We ran r²SCAN on TiNb4TaC3 (Cm) and found that its ρ is 8.487 g/cc, its average distance from each atom to its closest neighbor is 2.155 Å, its length of lattice vector a is 15.97 Å, its lattice constant b is 3.149 Å, its unit cell dimension c is 4.965 Å and its conventional-cell β is 94.24 °.

We ran r2SCAN+SOC on Ga2Au2Sr (P4/nmm) and found that its D(E) averaged from about 0.2 eV below to about 0.2 eV above EF is 0.410 states/eV per atom.

When BiBa2Li2Sb (Imma) is calculated with GW (G₀W₀@r2SCAN), the calculated Eg (direct) is 0.832 eV.

We ran MS-B86bl on Co2W2NbTa3 (Pmm2) and found that its calculated bandgap is 0.00 eV.

We ran HSE06 on C3H9Br2IO (C2/c) and found that its volume is 15.8 Å3/atom.

We ran HSE06 on GaAl6ScP8 (P3m1) and found that its E_form is -0.73 eV/atom.

When W2NbTaSi4C8 (Cm) is calculated with PBEsol, the D(E) averaged from about 0.4 eV below to about 0.4 eV above EF is 0.336 states/eV per atom.

We ran LDA on L12 Fe3Ge and found that its net magnetic moment μ is 1.53 μ_B/atom. Measurements on it find a saturation moment per atom of 1.65 μB (cubic).